Computed values

An O atom (bonded to 3 In and 1 Zn; 3.16 Å from the defect) at interstitial H (charge +1; as a hydroxyl; nearest metals Zn at 2.4 Å, Zn at 2.4 Å, In at 2.5 Å, In at 2.6 Å and In at 2.7 Å) in amorphous In-Ga-Zn oxide (In:Ga:Zn = 2:1:3) was studied in r2SCAN (remark: not checked against measurements; a learned potential made the glass; without the cell's charged background, about 0.2 eV higher per unit of positive charge; with the core hole its sign may differ), where its initial-state O 1s core-level shift (CLS) from the mean O binding energy in the defect-free film equals -0.23 eV and its O 1s binding energy shift in the initial-state approximation, relative to the same atom without the defect equals 0.18 eV.
An O atom (bonded to 2 Ga and 1 Zn; 2.39 Å from the defect) at an O vacancy (charge +2; the missing O was bonded to 2 Ga and 1 Zn; nearest metals Zn at 2.1 Å, Ga at 2.4 Å, Ga at 2.6 Å, Ga at 2.9 Å and Ga at 3.2 Å) in amorphous Ga-Zn oxide (Ga:Zn = 5:1) was studied in r2SCAN (remark: not checked against measurements; a learned potential made the glass; without the cell's charged background, about 0.2 eV higher per unit of positive charge; with the core hole its sign may differ), where its initial-state O 1s core-level shift (CLS) from the mean O binding energy in the defect-free film equals 0.15 eV and its O 1s binding energy shift in the initial-state approximation, relative to the same atom without the defect equals 0.44 eV.
An O atom (bonded to 2 In and 1 Ga; 3.99 Å from the defect) at interstitial H (charge +1; as a hydroxyl; nearest metals In at 2.4 Å, Ga at 2.4 Å, Ga at 2.5 Å, In at 2.6 Å and In at 3.8 Å) in In-Ga-O in the amorphous phase (In:Ga at. ratio 1:1) was studied in r2SCAN (remark: not checked against measurements; a learned potential made the glass; without the cell's charged background, about 0.2 eV higher per unit of positive charge; with the core hole its sign may differ), where its initial-state O 1s core-level shift (CLS) from the mean O binding energy in the defect-free film equals 0.57 eV and its O 1s binding energy shift in the initial-state approximation, relative to the same atom without the defect equals 0.04 eV.
An O atom (bonded to 1 In and 3 Zn; 3.64 Å from the defect) at an O vacancy holding one H (charge +1; as H on metal; the missing O was bonded to 1 In and 3 Zn; nearest metals Zn at 1.9 Å, Zn at 1.9 Å, In at 2.4 Å, Zn at 2.8 Å and In at 3.0 Å) in In-Zn-O in the amorphous phase (In:Zn at. ratio 1:2) was studied in r2SCAN (remark: not checked against measurements; a learned potential made the glass; includes a lasting rearrangement of the glass; without the cell's charged background, about 0.2 eV higher per unit of positive charge; with the core hole its sign may differ), where its initial-state O 1s core-level shift (CLS) from the mean O binding energy in the defect-free film equals 0.18 eV and its O 1s binding energy shift in the initial-state approximation, relative to the same atom without the defect equals -0.04 eV.
An O atom (bonded to 2 In, 1 Ga and 1 Zn; 3.88 Å from the defect) at an O vacancy holding two H (charge +2; as one H on metal and a hydroxyl; the missing O was bonded to 2 In, 1 Ga and 1 Zn; nearest metals Zn at 1.8 Å, Ga at 1.9 Å, In at 2.8 Å, In at 2.8 Å and In at 3.2 Å) in amorphous InGaZnO_x (In/Ga/Zn molar ratio 3/2/1) was studied in r2SCAN (remark: not checked against measurements; a learned potential made the glass; without the cell's charged background, about 0.2 eV higher per unit of positive charge; with the core hole its sign may differ), where its initial-state O 1s core-level shift (CLS) from the mean O binding energy in the defect-free film equals 0.28 eV and its O 1s binding energy shift in the initial-state approximation, relative to the same atom without the defect equals 0.29 eV.
Within r2SCAN, an O atom (bonded to 2 In and 2 Zn; 3.63 Å from the defect) at interstitial H (charge +1; as a hydroxyl; nearest metals Zn at 2.5 Å, In at 2.6 Å, In at 2.7 Å, In at 3.1 Å and Zn at 3.1 Å) in In-Zn-O in the amorphous phase (In:Zn at. ratio 2:1) (remark: not checked against measurements; a learned potential made the glass; includes a lasting rearrangement of the glass; without the cell's charged background, about 0.2 eV higher per unit of positive charge; with the core hole its sign may differ) is found to have an initial-state O 1s core-level shift (CLS) from the mean O binding energy in the defect-free film of 0.05 eV and an O 1s binding energy shift in the initial-state approximation, relative to the same atom without the defect of -0.16 eV.
Within r2SCAN, an O atom (bonded to 1 Ga and 2 Zn; 3.71 Å from the defect) at interstitial H (charge -1; as a hydroxyl; nearest metals Ga at 2.4 Å, Zn at 2.7 Å, Ga at 2.8 Å, Ga at 3.0 Å and Ga at 3.0 Å) in Ga-Zn-O in the amorphous phase (Ga:Zn at. ratio 2:1) (remark: not checked against measurements; a learned potential made the glass; metals trap two of the electrons; without the cell's charged background, about 0.2 eV higher per unit of positive charge; with the core hole its sign may differ) is found to have an initial-state O 1s core-level shift (CLS) from the mean O binding energy in the defect-free film of -0.01 eV and an O 1s binding energy shift in the initial-state approximation, relative to the same atom without the defect of 0.06 eV.
Within r2SCAN, an O atom (bonded to 3 Ga and 1 Zn; to 2 Ga and 1 Zn without the defect; 3.33 Å from the defect) at an O vacancy holding one H (charge +1; as H on metal; the missing O was bonded to 1 In, 1 Ga and 1 Zn; nearest metals Ga at 1.9 Å, In at 2.2 Å, Zn at 2.2 Å, Ga at 3.4 Å and Ga at 3.6 Å) in amorphous InGaZnO_x (In/Ga/Zn molar ratio 1/4/1) (remark: not checked against measurements; a learned potential made the glass; without the cell's charged background, about 0.2 eV higher per unit of positive charge; with the core hole its sign may differ) is found to have an initial-state O 1s core-level shift (CLS) from the mean O binding energy in the defect-free film of 0.60 eV and an O 1s binding energy shift in the initial-state approximation, relative to the same atom without the defect of 0.42 eV.